Computed values

KNaLaNbO5 [P4/nmm], Nb-site Mo, 1 in 4
functional: r²SCAN+D3(BJ)-ATM
computed widest gap near the Fermi level: 2.626 eV
computed gap between filled and empty levels: 1.201 eV

YZr4N4 [I4/m], (001) surface, 6.8 Å film
functional: r²SCAN+D3(BJ)-ATM
density of states within about 0.2 eV of the Fermi level: 0.350 states/eV per atom